Calculated properties

ReV3Ta2 in R-3m, rhombohedral was studied in r2SCAN, where its mass per unit volume equals 12.73 g/cm3, its nearest-neighbor distance averaged over all atoms equals 2.672 Å, its a-axis length equals 5.060 Å, its c equals 12.37 Å and its average Re-site bond length (6 nearest neighbors) equals 2.527 Å.
Al2Ir5La in I4/mmm, tetragonal was studied in r2SCAN, where its mass per unit volume equals 15.34 g/cm3, its nearest-neighbor distance averaged over all atoms equals 2.655 Å, its a-axis length equals 4.172 Å, its c equals 14.36 Å and its mean first-shell distance at the Ir site equals 2.859 Å.
PbCa3S4 in P4/mmm, tetragonal was studied in HSE06, where its mass per unit volume equals 3.920 g/cm3, its nearest-neighbor distance averaged over all atoms equals 2.852 Å, its a-axis length equals 4.087 Å, its c equals 11.56 Å and its average Pb-site bond length (6 nearest neighbors) equals 2.913 Å.
SnGaZn4Sr2Ge2 in Amm2, orthorhombic was studied in r2SCAN, where its mass per unit volume equals 6.044 g/cm3, its nearest-neighbor distance averaged over all atoms equals 2.717 Å, its a-axis length equals 6.249 Å, its unit-cell edge length b equals 6.234 Å, its c equals 10.87 Å and its average Sn-site bond length (5 nearest neighbors) equals 2.722 Å.
AlCsC2S6 in R-3, rhombohedral was studied in HSE06, where its mass per unit volume equals 2.550 g/cm3, its nearest-neighbor distance averaged over all atoms equals 1.961 Å, its a-axis length equals 5.778 Å, its c equals 25.42 Å and its mean nearest-neighbor distance dNN(S) equals 1.707 Å.
Within r2SCAN, pyrochlore V2Lu2O7 (+1.2% uniaxial strain along [110]) is found to have a mass per unit volume of 7.688 g/cm3, a nearest-neighbor distance averaged over all atoms of 1.985 Å, a d_min(V–first shell) of 1.916 Å, a longest center-to-vertex distance in the V coordination polyhedron of 1.949 Å and a mean lateral strain ε_lat of -0.376 %.
Within r2SCAN, PtAuSrSi2 in I-4m2, tetragonal is found to have a mass per unit volume of 9.312 g/cm3, a nearest-neighbor distance averaged over all atoms of 2.660 Å, an a-axis length of 4.377 Å, a c of 9.976 Å and an average Pt-site bond length (4 nearest neighbors) of 2.526 Å.
NiVEuAs2 in I-4m2, tetragonal was studied in PBEsol, where its mass per unit volume equals 7.715 g/cm3, its nearest-neighbor distance averaged over all atoms equals 2.541 Å, its a-axis length equals 3.915 Å, its c equals 11.56 Å and its average Eu-site bond length (20 nearest neighbors) equals 3.443 Å.
Within r2SCAN, Mg3Sr3CaBa5 in Cmm2, orthorhombic is found to have a mass per unit volume of 2.959 g/cm3, a nearest-neighbor distance averaged over all atoms of 3.804 Å, an a-axis length of 6.169 Å, a unit-cell edge length b of 18.53 Å, a c of 10.43 Å and an average distance from Ba to its 13 nearest neighbors of 4.174 Å.
ZrHfGe2O8 in I-4, tetragonal was studied in PBEsol, where its mass per unit volume equals 7.293 g/cm3, its nearest-neighbor distance averaged over all atoms equals 1.838 Å, its a-axis length equals 4.856 Å, its c equals 10.49 Å, its average distance from Zr to its 8 nearest neighbors equals 2.196 Å and its average distance from Hf to its 8 nearest neighbors equals 2.179 Å.
Within r2SCAN, CuZrHf in I4mm, tetragonal is found to have a mass per unit volume of 9.743 g/cm3, a nearest-neighbor distance averaged over all atoms of 2.825 Å, an a-axis length of 3.183 Å, a c of 11.21 Å and an average Zr-site bond length (13 nearest neighbors) of 3.094 Å.
Within r2SCAN, L12 Pd3Sn in Pm-3m (+2.4% biaxial strain in the (001) plane) is found to have a mass per unit volume of 11.13 g/cm3, a nearest-neighbor distance averaged over all atoms of 2.825 Å, a d_min(Pd–first shell) of 2.825 Å, a longest center-to-vertex distance in the Pd coordination polyhedron of 2.897 Å and a (001) out-of-plane strain of -2.736 %.
MoTa2W3 in P-3m1 was studied in r2SCAN, where its mass per unit volume equals 17.01 g/cm3, its nearest-neighbor distance averaged over all atoms equals 2.763 Å, its a-axis length equals 4.522 Å, its c equals 5.563 Å and its average Mo-site bond length (8 nearest neighbors) equals 2.770 Å.
Al3GaN3As in R3m, rhombohedral was studied in r2SCAN, where its mass per unit volume equals 4.250 g/cm3, its nearest-neighbor distance averaged over all atoms equals 1.969 Å, its a-axis length equals 3.280 Å, its c equals 33.66 Å and its average N-site bond length (4 nearest neighbors) equals 1.963 Å.
MnSi4 in I4/mmm, tetragonal was studied in r2SCAN, where its mass per unit volume equals 3.792 g/cm3, its nearest-neighbor distance averaged over all atoms equals 2.346 Å and its average distance from Mn to its 8 nearest neighbors equals 2.346 Å.
Within r2SCAN, RaLi2SiSe4 in I-42m, tetragonal is found to have a mass per unit volume of 4.605 g/cm3, a nearest-neighbor distance averaged over all atoms of 2.517 Å, an a-axis length of 7.003 Å, a c of 8.585 Å and an average Si-site bond length (4 nearest neighbors) of 2.281 Å.